Calculated properties

Within r2SCAN on PBEsol geometries, random substitution of titanium by palladium in TiSi2 (space group Fddd) (c = 2.9/100 per lattice site, or 9% relative to Ti sites only) is found to have a density of states at the Fermi level of 0.32 states/(eV atom). structurally amorphous Ru45Ta30N25 (amorphized by a melt-quench cycle) was studied in GGA-PBEsol (remark: a learned potential made the glass), where its density of states at the Fermi level equals 0.63 states/(eV atom). Randomly placed Al atoms on Si sites in NiSi (space group Pnma) (12.0 per 100 lattice sites, or 24% of the Si sites) was studied in GGA-PBEsol (remark: a cell changed shape, which a film might not allow), where its density of states at the Fermi level equals 0.24 states/(eV atom). amorphous Co50Ti50 (melt-quenched, begun with parallel moments) was studied in GGA-PBEsol (remark: a learned potential made the glass), where its density of states at the Fermi level equals 0.96 states/(eV atom). A suspended (112)-oriented film, 1.09 nm in thickness, of NbP (space group I4_1md) (10-atomic-layer slab, asymmetric termination, ordered O adsorption on the Nb-terminated top side at a coverage of 3.4 × 10¹⁴ atoms/cm²) was studied in r²SCAN, where its density of states at the Fermi level (per atom of the conductor) equals 0.430 states/(eV atom). Within r²SCAN, a suspended (110)-oriented film, 1.14 nm in thickness, of Cu (space group Fm-3m) (9-atomic-layer slab, ordered Cl adsorption on the top side at a coverage of 5.5 × 10¹⁴ atoms/cm²) is found to have a density of states at the Fermi level (per atom of the conductor) of 0.317 states/(eV atom). Within PBEsol on rescaled r2SCAN geometries, a suspended (110)-oriented film, 0.48 nm in thickness, of ScAl (space group Pm-3m) (2-layer slab) is found to have a density of states at the Fermi level of 0.828 states/(eV atom). Within GGA-PBEsol, random substitution of molybdenum by bromine in Mo (space group Im-3m) (6.0 for every 100 atomic sites of the perfect crystal) is found to have a density of states at the Fermi level of 0.64 states/(eV atom). Within PBEsol + non-self-consistent spin-orbit coupling on rescaled r2SCAN geometries, a free-standing 0.71 nm thick (10-10) film of Ta2N (space group P-3m1) (8 atomic layers, both faces Ta-terminated and cut 0.89 Å above the next Ta layer) (remark: functionals differ widely on its moments) is found to have a density of states at the Fermi level of 0.730 states/(eV atom). Within GGA-PBEsol, randomly placed Hf atoms on W sites in W (space group Im-3m) (12.0 per 100 lattice sites) is found to have a density of states at the Fermi level of 0.39 states/(eV atom). Within r²SCAN, a suspended (100)-oriented film, 1.08 nm in thickness, of PtAl2 (space group Fm-3m) (7 atomic layers, symmetric Al termination) is found to have a density of states at the Fermi level of 0.501 states/(eV atom). Random substitution of nickel by aluminum in Ni3Al (space group Pm-3m) (4% Ni-site defects, equivalent to 2.9 in every 100 lattice sites, spins initialized ferromagnetically) was studied in r2SCAN on PBEsol geometries (remark: any ferromagnetism of this host is weak, and may not be real; this functional tends to overestimate metals' moments), where its density of states at the Fermi level equals 0.59 states/(eV atom). Within r2SCAN on PBEsol geometries, randomly placed Ar atoms on Ta sites in Ta (space group Im-3m) (3.0 per 100 lattice sites) (remark: many defects may have changed form on relaxing) is found to have a density of states at the Fermi level of 1.1 states/(eV atom). Within RPBE on rescaled r2SCAN geometries, a free-standing [2-1-10] nanowire (d = 0.6 nm) of Al3Ir (space group P6_3/mmc) (8 atoms/cell, cell formula Al6Ir2) is found to have a density of states at the Fermi level of 0.322 states/(eV atom). A free-standing 1.67 nm diameter [110] nanowire of Rh (space group Fm-3m) (43 atoms per repeat) was studied in r²SCAN (remark: magnetic here, unlike the bulk, perhaps spuriously; functionals differ widely on its moments), where its density of states at the Fermi level equals 1.42 states/(eV atom). Within LDA on PBEsol geometries, random substitution of iridium by tantalum in Ir (space group Fm-3m) (12.0 for every 100 atomic sites of the perfect crystal) is found to have a density of states at the Fermi level of 0.80 states/(eV atom).